According to r²SCAN+rVV10, the tetragonal P42/nmc phase of ZrO2 with Ga (6.25% of cation sites) and Sc (6.25% of cation sites), charge-balanced by vacancies on 3.12% of the O sublattice (unstressed, disorder represented by a single Zr28Ga2Sc2O62 quasirandom cell) has a Ga effective coordination number of 4.0, a mean bond length of gallium atoms of 1.894 Å, a Zr effective coordination number of 6.8, a mean bond length of zirconium atoms of 2.155 Å, a Sc effective coordination number of 6.6 and a mean bond length of scandium atoms of 2.164 Å.
At the DFT-PBEsol level, P42/nmc tetragonal Hf0.5Zr0.5O2 containing 37.5% cerium on the metal sites (unstressed, disorder represented by a single Ce12Hf10Zr10O64 quasirandom cell) (remark: not checked against measurements) shows a mean optical dielectric constant of 6.38.
According to transition-state theory on r²SCAN+rVV10, the reaction RuO4 → RuO4* (between the inhibitors) at a full inhibitor layer of benzenethiol (bound by PhSH → C6H5S* + ½ H2; 5.4 per nm²), less one molecule per cell, on Cu (111), bare (1.48 nm² surface unit cell, gas-phase pressure of 10 Pa) (remark: not checked against measurements; from a constrained structure, not a true saddle; the adsorbed precursor is ionized, so this holds only at about one per cell; the inhibitors move aside, over an unknown barrier; the top may be a constrained point on the way into the layer; with estimated vibrations) has a kB T² d ln k/dT for the reaction from the adsorbed state at 250 °C of 0.68 eV, a log10(A / s⁻¹) for the reaction from the adsorbed state at 250 °C of 12.1 and a log10(k/s⁻¹) from the adsorbed state at 250 °C of 5.5.
At the DD-RSH-CAM level, a Pt interstitial in IGZO in #160 (remark: a lower state may be missing; spin-orbit coupling matters here, and is left out; less sure for a partly filled d or f shell; the host's gap may be too wide; this method missed its lab check) shows a (+2/+4) level relative to the valence band maximum of 1.79 eV and a (+2/+4) level's depth below the conduction band minimum of 2.68 eV.
At the r²SCAN+rVV10 level, a freestanding anatase (I41/amd) TiO2 (001) slab with 5 cation layers (clean surface) (remark: the same calculation in HSE06 missed its lab check; the k-mesh can miss a band edge) shows an ionisation potential from the bulk valence band maximum averaged over the two faces of 7.22 eV.
At the r²SCAN+rVV10 level, rock salt AlN with Ca on 4.17% of the cation sites and Si on 4.17% of the cation sites (stress-free, one quasi-random Al44Ca2Si2N48 cell) shows an Al effective coordination number of 5.9, a mean bond length of aluminum atoms of 2.025 Å, a Si effective coordination number of 6.0, a mean bond length of silicon atoms of 1.948 Å, a Ca effective coordination number of 6.0 and a mean bond length of calcium atoms of 2.206 Å.
At the RPBE level, the fcc Cu(111) / 3 atomic planes of Ta-terminated WC-type TaN(0001) / fcc Cu(111) junction (layers given from bottom to top, coincidence supercell of 4:3:4 surface cells, strain ≤ 0.4%, close-packed directions rotated by 30° then 30° from one crystal to the next, leads in twin orientation) (remark: the same calculation in r2SCAN missed its lab check; an idealized interface) shows a thermodynamic work of adhesion, upper copper on TaN of 3.21 J m⁻².
At the DFT-r2SCAN level, an additional Cl atom in a-WN (in one cell, at the most stable site, with nearby atoms W 2.40, W 2.40, N 2.52, N 2.68, W 3.05 Å away) (remark: a most stable site has a host atom moved to another place, and a lower one may have been missed; a learned potential made the glass) shows a Cl vibrational frequency (frozen host, lowest of three modes) of 173 cm^-1, a frequency of the second-lowest of the three chlorine vibrational modes with the host held fixed of 261 cm^-1 and a vibrational frequency ν_max of Cl (highest of 3 modes, fixed host) of 401 cm^-1.
According to ωB97X-D3(BJ), the reactant complex of the gas-phase reaction HfCpCl3 + Si(OH)(OSiH3)3 → HfCp(OH)Cl2 + SiCl(OSiH3)3 (singlet; second reactant: a molecular model of a lone silanol; surface modeled: silica) has an entropy relative to the separated reactants at 298 K and 1 bar of -229.4 J/(mol K) and a Hirshfeld partial charge summed over the first reactant's atoms of -0.06 e.
According to ωB97M(2)//PBE0-D3(BJ), the gas-phase reaction AlMe(NMe2)2 → AlMe(NMe2) + NMe2 (remark: not checked against measurements) has a bond strength as the dissociation enthalpy at T = 298 K of 387.2 kJ mol⁻¹.
According to RPBE//rev-vdW-DF2, WOBr(a) → WO(a) + Br(a) on the W(110) facet has a reaction barrier measured from the adsorbed reactant of 0.62 eV.
According to r²SCAN+rVV10, one Ru atom on free-standing monolayer 1H-MoS2 with two S vacancies, one in each face and as close as they can be, at 4% biaxial tension (remark: this method missed its lab check) has an E_sheet + E_free atom − E_sheet+atom at the most stable site of 5.71 eV, an ETS − E_free atom for penetration through the sheet of -4.83 eV, a most favorable site energy measured from bulk ruthenium of 0.96 eV, an energy relative to bulk Ru at the transition state for passing through of 1.85 eV, a most favorable site energy, adatom on the perfect sheet as reference of -2.61 eV and a transition-state energy for passing through the sheet, relative to an adatom on the pristine sheet of -1.72 eV.
According to scalar-relativistic r²SCAN, the isolated neutral Rb–Zr diatomic system (in the lowest electronic state located) has an ε_HOMO(R = 1.3 Å) of -3.52 eV, an ε_HOMO(R = 1.4 Å) of -3.36 eV, an ε_HOMO(R = 1.5 Å) of -3.29 eV, an ε_HOMO(R = 1.6 Å) of -3.22 eV, an ε_HOMO(R = 1.8 Å) of -3.14 eV and an ε_HOMO(R = 2 Å) of -2.99 eV.
At the optB88-vdW//PBE0-D3(BJ) level, the gas-phase reaction MoF3 → MoF2 + F shows a molar enthalpy of reaction at 298 K of 561.2 kJ mol⁻¹.
At the r²SCAN+rVV10 level, SiH4 on Si0.5Ge0.5(100) whose Si–Ge dimers carry OH on Si and H on Ge, alternating sides along the row (molecular adsorbate, areal density 0.82 nm⁻²) (remark: one random arrangement of the alloy) shows an E_def(surface) of 0.01 eV, an E_def(adsorbate) of 0.02 eV, an interaction energy between the deformed adsorbate and the deformed surface of -0.32 eV, an Ec^nl contribution to E_ads of -0.16 eV, a ΔE_ZPE on adsorption of 0.06 eV and a highest normal-mode wavenumber of the adsorbate in the harmonic approximation of 2256 cm^-1.
At the optB88-vdW//rev-vdW-DF2 level, the reaction NH2NH* → NH2* + NH* on Ir(111) (remark: the same calculation in rev-vdW-DF2 missed its lab check) shows a reaction barrier measured from the adsorbed reactant of 0.61 eV.
According to scalar-relativistic r²SCAN, an isolated pair of neutral Ru and Re atoms (lowest electronic state found, the interaction energy over the bare nuclei's repulsion) (remark: not checked against measurements) has a Coulomb screening function at an internuclear distance of 0.8 Å of 0.0110, a Coulomb screening function at an internuclear distance of 0.9 Å of 0.00724 and a Coulomb screening function at an internuclear distance of 1 Å of 0.00477.
At the ωB97M-V without VV10//ωB97X-D3(BJ) level, gaseous HfCp(NH2)3 (name: triamido(cyclopentadienyl)hafnium) (remark: not checked against measurements) shows a static electronic polarizability (αxx + αyy + αzz)/3 of 17.7 Å3.
At the ωB97M-V//ωB97X-D3(BJ) level, the gas-phase ion-pair formation e⁻ + BCl2(Me-amd) → BCl2⁺ + Me-amd⁻ + e⁻ (Me-amd: N,N'-dimethylacetamidinato) (remark: not checked against measurements) shows a thermodynamic threshold energy at 0 K of 10.93 eV.
At the RPBE on rescaled PBEsol geometries level, the (20-21) surface of Ru in P63/mmc (unreconstructed, terrace ending in a close pair of planes, vicinal to (10-10), lowest-energy edge termination in PBEsol, whose least coordinated atom is Ru with 8 neighbours) (remark: not checked against measurements) shows an electron work function of 4.66 eV. When Ru (hcp, P63/mmc) is measured, the work function is 4.71 eV (298 K).
At the r²SCAN-D4//ωB97X-D3(BJ) level, the gas-phase dissociative electron attachment e⁻ + GeF4(NMe3) → GeF3(NMe3) + F⁻ (remark: not checked against measurements) shows a thermodynamic threshold energy at 0 K of 1.89 eV.
According to RPBE//r²SCAN+rVV10, the reaction HCl(g) → Cl(surface) + 1/2 H2(g) on initially bare Al(110), after adsorbing 13.3 Cl per nm² (0.90 nm² cell) (remark: r2SCAN+rVV10 missed its lab check; a rebuilt layer, which a real surface needn't reach) has a cumulative average reaction energy up to this coverage, starting from zero of -1.07 eV.
According to DFT-HSE06, a Ti interstitial in 4H-carborundum (ground-state configuration in each charge state) (remark: the spin is unsure; not checked against measurements) has a (0/+1) level relative to the valence band maximum of 2.71 eV, a pressure coefficient of ε(+1/0) − EV of 2 meV/GPa and a rate of change with pressure of EC − ET for the (+1/0) level of 0 meV/GPa.
At the DFT-r2SCAN level, ZnO (space group P6_3mc) doped with 5.9×10²⁰ cm⁻³ of Zr replacing 1.39% of the Zn atoms (neutral dopants in a periodic supercell, undoped r2SCAN lattice parameters) (remark: not checked against measurements) shows a mean stress-free linear lattice strain of 0.280 %, a strain along the c axis if the cell were allowed to relax of 0.176 %, a strain normal to the c axis if the cell were allowed to relax of 0.333 %, a (Δa/a)/N_dopant of 4.77 Å3 and a calculated ΔEg from dopant-induced strain only of -0.011 eV.
At the a collision-limit estimate on r²SCAN-D4//PBE0-D3(BJ) level, the gas-phase reaction [MoI5]2 → 2 MoI5 (remark: not checked against measurements; a ground state's spin is unsure; at the collision or kT/h limit) shows an upper bound on log10(k∞/s⁻¹) at 200 °C of 13.0.
At the r²SCAN+rVV10 level, Co adatom on a free-standing 1T-ZrS2 monolayer containing a single top-layer S vacancy (at its adsorption site for approach from above) shows a Bader charge of Co of 0.04 e, a minimum Co–S separation of 2.29 Å and a minimum Co–Zr separation of 2.75 Å.
At the DFT-r2SCAN level, a F dopant on an O site neighboring a missing Si atom in α-quartz silicon(IV) oxide in #154 (q = -3, point group C1) (remark: further local modes may be missing) shows a d(F–Si) at the defect of 1.567 Å and a total spin magnetic moment of 0 Bohr magnetons.
According to r²SCAN+rVV10, wurtzite GaN with Li on 4.17% of the cation sites and Zr on 8.33% of the cation sites (stress-free, one quasi-random Ga42Zr4Li2N48 cell) has a Ga effective coordination number of 4.0, a mean bond length of gallium atoms of 1.948 Å, a Zr effective coordination number of 4.0, a mean bond length of zirconium atoms of 2.057 Å, a Li effective coordination number of 3.9 and a mean bond length of lithium atoms of 2.037 Å.
According to transition-state theory on rev-vdW-DF2//r²SCAN+rVV10, the reaction O-H* + HfCp2Cl2 → O-Hf(C5H5)Cl2* + CpH (HfCp2Cl2 = dichlorobis(cyclopentadienyl)hafnium) at a full inhibitor layer of (dimethylamino)trimethylsilane (bound by SiMe3(NMe2) + H* → SiC3H9* + C2H7N; 2.5 per nm²), less one molecule per cell, on amorphous HfO2 with 6.7 OH per nm² (1.19 nm² cell, gas at 10 Pa) (remark: not checked against measurements; from a constrained structure, not a true saddle; one patch of a glass that a learned potential made; other bonds change too; with estimated vibrations) has a log10 of the site-normalized net reaction rate in s⁻¹ at 150 °C, with competing channels neglected of -21.3, a log10 of the site-normalized net reaction rate in s⁻¹ at 250 °C, with competing channels neglected of -17.7 and a log10 of the site-normalized net reaction rate in s⁻¹ at 350 °C, with competing channels neglected of -15.2.
At the BEEF-vdW on rescaled rev-vdW-DF2 geometries level, Si/Ti-terminated TiSi(210) with one Ti atom 3.1 Å below the surface replaced by O (axes b < c < a, O relaxes off the site) (remark: the same calculation in rev-vdW-DF2 missed its lab check on pure metals) shows an E_f(O_Ti) referenced to H2O(g) − H2(g) and solid Ti of 2.71 eV and an impurity segregation energy, E(this site) − E(same site type 5.1 Å deep) of -0.80 eV.
According to collision-limit rate theory on r²SCAN-D4//ωB97X-D3(BJ), the oxidative addition Pt(CH3)2(g) + SiH2Cl2(g) → PtH(SiHCl2)(CH3)2(g) (remark: the same calculation in ωB97M-V missed its lab check on rates; no saddle was found, and the real rate may be far lower; a species has a lower, rearranged form; may be far slower at low pressure; the bond is only partly broken in the product) has an upper bound on log10 k_HPL at 100 °C (k in cm³/molecule/s) of -9.6, an upper bound on log10 k_HPL at 200 °C (k in cm³/molecule/s) of -9.5, an upper bound on log10 k_HPL at 300 °C (k in cm³/molecule/s) of -9.5 and an upper bound on log10 k_HPL at 400 °C (k in cm³/molecule/s) of -9.4.
At the DFT-HSE06 level, Fe on Hf's site in HfZrO4 in Pc (polar orthorhombic phase, Hf and Zr in alternate (001) planes, charge 0, spin 3, about C1 symmetry, nucleus: O with 1 Fe at 2.08 Å, 2 Zr at 2.11 to 2.24 Å and 1 Hf at 2.23 Å, 2.08 Å from the atom with the most spin) (remark: a lower, rearranged state exists) shows a smallest-magnitude principal value of the ¹⁷O hyperfine tensor of -5.46 MHz, a ¹⁷O HFC principal value Aii (second largest in magnitude) of -6.09 MHz, an oxygen-17 hyperfine interaction tensor eigenvalue farthest from zero of -13.2 MHz and a core-polarization contribution to the ¹⁷O isotropic hyperfine coupling constant of 2.22 MHz.